DFT results

Within r2SCAN+rVV10, GaTeS3 (space group No. 14) is found to have a shear elastic modulus of 14.4 GPa, a tensile modulus of 35.5 GPa, a Poisson's coefficient ν of 0.23, a calculated density of 3.88 g/cc, a bulk modulus −V(∂P/∂V) of 22.0 GPa and a Ranganathan–Ostoja-Starzewski anisotropy index of 0.77. K3Nd(C2O4)3·3H2O (space group No. 2) was studied in r2SCAN+rVV10, where its shear elastic modulus equals 12.5 GPa, its tensile modulus equals 32.9 GPa, its Poisson's coefficient ν equals 0.32, its calculated density equals 2.61 g/cc, its bulk modulus −V(∂P/∂V) equals 29.1 GPa and its Ranganathan–Ostoja-Starzewski anisotropy index equals 1.4. Within DFT (r2SCAN), Zr6SnC (space group R-3) is found to have a shear elastic modulus of 51.6 GPa, a tensile modulus of 134 GPa, a Poisson's coefficient ν of 0.29, a calculated density of 6.69 g/cc, a bulk modulus −V(∂P/∂V) of 108 GPa and a Ranganathan–Ostoja-Starzewski anisotropy index of 0.20. Within DFT (r2SCAN), Zr2AgAu (space group No. 51) is found to have a shear elastic modulus of 55.6 GPa, a tensile modulus of 146 GPa, a Poisson's coefficient ν of 0.31, a calculated density of 10.2 g/cc, a bulk modulus −V(∂P/∂V) of 127 GPa and a Ranganathan–Ostoja-Starzewski anisotropy index of 0.67. Within DFT (r2SCAN), Ti5ZnIn2 (space group I4/mmm) is found to have a shear elastic modulus of 54.8 GPa, a tensile modulus of 139 GPa, a Poisson's coefficient ν of 0.27, a calculated density of 6.23 g/cc, a bulk modulus −V(∂P/∂V) of 100 GPa and a Ranganathan–Ostoja-Starzewski anisotropy index of 1.7. Sn2GeTe3 (space group No. 164) was studied in r2SCAN+rVV10, where its shear elastic modulus equals 36.5 GPa, its tensile modulus equals 88.0 GPa, its Poisson's coefficient ν equals 0.21, its calculated density equals 6.46 g/cc, its bulk modulus −V(∂P/∂V) equals 49.7 GPa and its Ranganathan–Ostoja-Starzewski anisotropy index equals 2.0. Within DFT (r2SCAN), YFe3Co2 (space group No. 191) is found to have a shear elastic modulus of 64.3 GPa, a tensile modulus of 167 GPa, a Poisson's coefficient ν of 0.30, a calculated density of 7.14 g/cc, a bulk modulus −V(∂P/∂V) of 136 GPa and a Ranganathan–Ostoja-Starzewski anisotropy index of 0.20. CaLaPd4Sn2 (space group No. 187) was studied in DFT (r2SCAN), where its shear elastic modulus equals 33.5 GPa, its tensile modulus equals 87.6 GPa, its Poisson's coefficient ν equals 0.31, its calculated density equals 8.15 g/cc, its bulk modulus −V(∂P/∂V) equals 70.9 GPa and its Ranganathan–Ostoja-Starzewski anisotropy index equals 0.37. Sr4Sb2S (space group No. 64) was studied in r2SCAN+rVV10, where its shear elastic modulus equals 19.3 GPa, its tensile modulus equals 48.9 GPa, its Poisson's coefficient ν equals 0.27, its calculated density equals 4.08 g/cc, its bulk modulus −V(∂P/∂V) equals 34.8 GPa and its Ranganathan–Ostoja-Starzewski anisotropy index equals 0.60. stage-1 LiC6 was studied in DFT (r2SCAN), where its shear elastic modulus equals 126 GPa, its tensile modulus equals 299 GPa, its Poisson's coefficient ν equals 0.19, its calculated density equals 2.22 g/cc, its bulk modulus −V(∂P/∂V) equals 65.8 GPa and its Ranganathan–Ostoja-Starzewski anisotropy index equals 26. Within r2SCAN+rVV10, SeS (space group No. 19) is found to have a shear elastic modulus of 8.1 GPa, a tensile modulus of 20.0 GPa, a Poisson's coefficient ν of 0.24, a calculated density of 3.52 g/cc, a bulk modulus −V(∂P/∂V) of 12.6 GPa and a Ranganathan–Ostoja-Starzewski anisotropy index of 0.54. Experimentally, SeS (phase not stated) has a density of 3.056 g/cm³ (273 K). CrBON (space group Pmc21) was studied in DFT (r2SCAN), where its shear elastic modulus equals 104 GPa, its tensile modulus equals 264 GPa, its Poisson's coefficient ν equals 0.27, its calculated density equals 4.62 g/cc, its bulk modulus −V(∂P/∂V) equals 179 GPa and its Ranganathan–Ostoja-Starzewski anisotropy index equals 2.3. Sc6Mg2ON (space group No. 225) was studied in DFT (r2SCAN), where its shear elastic modulus equals 71.2 GPa, its tensile modulus equals 170 GPa, its Poisson's coefficient ν equals 0.19, its calculated density equals 3.18 g/cc, its bulk modulus −V(∂P/∂V) equals 92.8 GPa and its Ranganathan–Ostoja-Starzewski anisotropy index equals 0.21. Within DFT (r2SCAN), La2Sc2Ga2O (space group I4/mmm) is found to have a shear elastic modulus of 45.0 GPa, a tensile modulus of 109 GPa, a Poisson's coefficient ν of 0.22, a calculated density of 5.51 g/cc, a bulk modulus −V(∂P/∂V) of 62.2 GPa and a Ranganathan–Ostoja-Starzewski anisotropy index of 0.65. Y2PdAs2 (space group No. 186) was studied in DFT (r2SCAN), where its shear elastic modulus equals 44.0 GPa, its tensile modulus equals 114 GPa, its Poisson's coefficient ν equals 0.30, its calculated density equals 6.55 g/cc, its bulk modulus −V(∂P/∂V) equals 88.9 GPa and its Ranganathan–Ostoja-Starzewski anisotropy index equals 0.37. PdAuAl (space group No. 189) was studied in DFT (r2SCAN), where its shear elastic modulus equals 44.7 GPa, its tensile modulus equals 122 GPa, its Poisson's coefficient ν equals 0.37, its calculated density equals 11.9 g/cc, its bulk modulus −V(∂P/∂V) equals 151 GPa and its Ranganathan–Ostoja-Starzewski anisotropy index equals 3.8.